Ag2 Ba1 S4 Sn1 [I222] / DFT-r2SCAN / E_f -0.93 eV atom⁻¹
Au4 Ti3 Zr1 [P4mm] / DFT-r2SCAN / E_f -0.48 eV atom⁻¹
BaNiNpO6 [C2] / r2SCAN+U / E_f -2.40 eV atom⁻¹
F7 K1 Na2 Zn2 [I4/mmm] / DFT-r2SCAN / E_f -2.79 eV atom⁻¹
N12 Pa6 U1 [R-3] / DFT-r2SCAN / E_f -1.95 eV atom⁻¹
KLa2S3 [P63/mmc] / r2SCAN+rVV10 / E_f -2.27 eV atom⁻¹
Cr1 Cs1 O8 Te2 [P-3] / DFT-r2SCAN / E_f -1.36 eV atom⁻¹
Co2 Ga3 Hf3 Ni1 [P-62m] / DFT-r2SCAN / E_f -0.58 eV atom⁻¹
Li4RhIrGa2 [P-4m2] / DFT-r2SCAN / E_f -0.47 eV atom⁻¹
Ba1 Br8 Ga2 Pa1 [P2/m] / r2SCAN+rVV10 / E_f -1.44 eV atom⁻¹
Co1 In5 La1 [P4/mmm] / DFT-r2SCAN / E_f -0.33 eV atom⁻¹
RbNiRhBr6 [P312] / r2SCAN+U+rVV10 / E_f -0.88 eV atom⁻¹
Sc2Rh3In2 [R-3m] / DFT-r2SCAN / E_f -0.82 eV atom⁻¹
As1 Ca1 Se3 [P2_1/c] / r2SCAN+rVV10 / E_f -0.93 eV atom⁻¹
Ag2 In1 Rh1 [P4/mmm] / DFT-r2SCAN / E_f -0.15 eV atom⁻¹
C15H15O2RuS [P-1] / r2SCAN+rVV10 / E_f -0.14 eV atom⁻¹
Co1 F5 Ga1 [C2/c] / r2SCAN+U / E_f -2.62 eV atom⁻¹
C12H11Cl2N5O2 [P-1] / r2SCAN+rVV10 / E_f -0.11 eV atom⁻¹
RbCuThTe3 [Cmcm] / r2SCAN+rVV10 / E_f -1.16 eV atom⁻¹
S6 Tl3 Tm1 Y2 [C2/m] / r2SCAN+rVV10 / E_f -1.74 eV atom⁻¹
Pd2 Pt4 Sn1 [P1] / DFT-r2SCAN / E_f -0.21 eV atom⁻¹
LiCrF4 [I41md] / r2SCAN+U / E_f -3.11 eV atom⁻¹
Co2 Nb1 Zn1 [P4/mmm] / DFT-r2SCAN / E_f -0.07 eV atom⁻¹
Al1 Rh1 U1 [P-62m] / DFT-r2SCAN / E_f -0.69 eV atom⁻¹